Computed values

PET-OMat-S (machine-learned potential) run on Hf6CoTe2 in No. 189 finished: G_VRH = 41.27 GPa, E_VRH = 110.5 GPa, elastic stiffness c11 = 165.4 GPa, elastic stiffness c12 = 80.16 GPa, elastic stiffness c13 = 102.9 GPa, elastic stiffness c33 = 126.6 GPa
PBEsol run on Lu3InN2 in No. 194 finished: average volume per atom = 16.9 Å^3/atom
SevenNet-l3i5 (machine-learned potential) run on MgMnSn2O6 in R3 finished: K0 = 139 GPa
PBEsol run on Ba3Ti2O3S4 in No. 173 finished: enthalpy of formation = -2.40 eV/atom